When a short-circuited IrAl/KNbO3/IrAl (001) heterostructure with Ir-terminated IrAl and with KNbO3 in the tetragonal P4mm phase (16 cation planes thick, ending in NbO2 below and KO above, CsCl-type IrAl strained to fit the film, abrupt single-domain model, polarized toward the top interface) is calculated with LDA on r2SCAN+rVV10 geometries (remark: the same calculation in HSE06 missed its lab check; the electrode is strained by up to 6.1%; sensitive to the k-mesh; carriers spilled into the film in r2SCAN+rVV10, so barriers and fields reflect a pinned band edge, not the interface), the n-type SBH (polarization away from the interface) is 0.02 eV, the electron Schottky barrier height with polarization pointing toward the interface is -0.33 eV, the Φp (P pointing away from the interface) is 1.50 eV and the p-type Schottky barrier with polarisation pointing towards the interface is 1.86 eV.
When a shorted capacitor of tetragonal (P4mm) BaTiO3 (001) on SrO-ended SrRuO3(001) and under SrO-ended SrVO3(001) (17 cation planes thick, ending in TiO2, cubic perovskite SrRuO3 and cubic perovskite SrVO3 strained to fit the film, abrupt single-domain model, polarized away from the top interface) is calculated with LDA on r2SCAN+rVV10 geometries (remark: the same calculation in HSE06 missed its lab check; sensitive to spin; a band edge is near the Fermi level in r2SCAN+rVV10, so carriers may spill into the film), the n-type SBH (polarization away from the interface) is 0.37 eV, the electron Schottky barrier height with polarization pointing toward the interface is -0.01 eV, the Φp (P pointing away from the interface) is 1.40 eV and the p-type Schottky barrier with polarisation pointing towards the interface is 1.78 eV.
When tetragonal-phase (P4mm) PbTiO3(001) with RuO2-terminated SrRuO3(001) top and bottom contacts shorted together (17 cation planes thick, ending in PbO, cubic perovskite SrRuO3 strained to fit the film, abrupt single-domain model, with Ca in place of all the outermost cations at its top interface, polarized toward the top interface) is calculated with PBEsol on r2SCAN+rVV10 geometries (remark: the same calculation in HSE06 missed its lab check; sensitive to spin; a band edge is near the Fermi level in r2SCAN+rVV10, so carriers may spill into the film), the n-type SBH (polarization away from the interface) is 0.98 eV, the electron Schottky barrier height with polarization pointing toward the interface is -0.15 eV, the Φp (P pointing away from the interface) is 0.63 eV and the p-type Schottky barrier with polarisation pointing towards the interface is 1.76 eV.
When a shorted MIM capacitor with a wurtzite Al0.86B0.14N(0001) dielectric and Cu(111) electrodes (8 cation planes thick, ordered alloy with zigzag chains of the rarer cation, fcc Cu strained to fit the film, abrupt single-domain model) is calculated with PBEsol on r2SCAN+rVV10 geometries (remark: the same calculation in HSE06 missed its lab check; the electrode is strained by up to 6.1%), the n-type SBH (polarization away from the interface) is 3.19 eV, the electron Schottky barrier height with polarization pointing toward the interface is 2.63 eV, the Φp (P pointing away from the interface) is 1.23 eV and the p-type Schottky barrier with polarisation pointing towards the interface is 1.80 eV.
We ran HSE06 band edges on the r2SCAN+rVV10 line-up on a wurtzite-structured Al0.67Sc0.33N(0001) thin film with ruthenium (0001) top and bottom electrodes shorted together (8 cation planes thick, ordered alloy with zigzag chains of the rarer cation, hcp Ru strained to fit the film, abrupt single-domain model, with 2/3 N added for each outermost cation at its top interface, polarized away from the top interface) (remark: this method missed its lab check) and found that its n-type SBH (polarization away from the interface) is 2.76 eV, its electron Schottky barrier height with polarization pointing toward the interface is 1.95 eV, its Φp (P pointing away from the interface) is 1.28 eV and its p-type Schottky barrier with polarisation pointing towards the interface is 2.09 eV.
When the VN/GaN/VN stack in short circuit ((0001)-oriented wurtzite film, V-terminated (111) electrodes) (8 cation planes thick, rock-salt VN strained to fit the film, single domain) is calculated with LDA on r2SCAN+rVV10 geometries (remark: the same calculation in HSE06 missed its lab check; an interface reacted; carriers spilled into the film in r2SCAN+rVV10, so barriers and fields reflect a pinned band edge, not the interface; in GaN, electron barriers came out too high and hole barriers too low), the n-type SBH (polarization away from the interface) is -0.76 eV, the electron Schottky barrier height with polarization pointing toward the interface is 1.25 eV, the Φp (P pointing away from the interface) is 2.68 eV and the p-type Schottky barrier with polarisation pointing towards the interface is 0.67 eV.
When an MFM capacitor at 0 V (ferroelectric: Pca21 Hf0.5Zr0.5O2 (111), both electrodes: Rh (111)) (6 cation planes thick, ordered alloy, fcc Rh strained to fit the film, abrupt single-domain model, polarization counted from cubic fluorite, with 1/2 O removed and 1/2 F added for each outermost cation at its top interface, polarized toward the top interface) is calculated with PBEsol with a finer k-mesh on r2SCAN+rVV10 geometries (remark: the same calculation in HSE06 missed its lab check), the n-type SBH (polarization away from the interface) is 1.77 eV, the electron Schottky barrier height with polarization pointing toward the interface is 1.73 eV, the Φp (P pointing away from the interface) is 2.23 eV and the p-type Schottky barrier with polarisation pointing towards the interface is 2.27 eV.
We ran PBEsol with a finer k-mesh on r2SCAN+rVV10 geometries on a (001)-oriented polar orthorhombic Hf0.5Zr0.5O2 film (space group Pca2_1) between two short-circuited RuAl(110) electrodes (8 cation planes thick, ordered alloy, CsCl-type RuAl strained to fit the film, abrupt single-domain model, polarization counted from cubic fluorite, with 1 O removed for each outermost cation at its top interface, polarized toward the top interface) (remark: the same calculation in HSE06 missed its lab check; a band edge may be pinned at the Fermi level) and found that its n-type SBH (polarization away from the interface) is 1.20 eV, its electron Schottky barrier height with polarization pointing toward the interface is 0.27 eV, its Φp (P pointing away from the interface) is 2.80 eV and its p-type Schottky barrier with polarisation pointing towards the interface is 3.73 eV.